amorphous InGaZnO$_4$, O atom (bonded to 2 In and 1 Ga; 3.86 Å from the defect) at interstitial H (charge +1; as a hydroxyl; nearest metals In at 2.6 Å, In at 2.7 Å, Ga at 3.0 Å, Ga at 3.0 Å and Zn at 3.4 Å); r²SCAN (remark: not checked against measurements; a learned potential made the glass; without the cell's charged background, about 0.2 eV higher per unit of positive charge; with the core hole its sign may differ); initial-state chemical shift of the O 1s binding energy from its mean in the defect-free film: -0.07 eV; initial-state O 1s core-level shift (CLS) from the same atom's binding energy in the pristine structure: 0.00 eV